Calculated properties

MgAl2Te4 in I422 by HSE06 hybrid DFT -> calculated band gap Eg 0.28 eV